First-principles data

| Compound | Case | Method | Remark | Thermodynamic transition level ε(0/-2) relative to the 4H-SiC valence band maximum [eV] |
|---|---|---|---|---|
| interstitial O near the SiO2/4H-SiC interfaces on both polar faces (model 3) | d = 4.6 Å into 4H-SiC, interface 1, 4H-SiC (0001) (Si face)/SiO2, q = 0: bonded to 1 C + 1 Si, q = -2: bonded to 3 Si | TASK | one site in one model; the same calculation in HSE06 missed its lab check | 2.49 |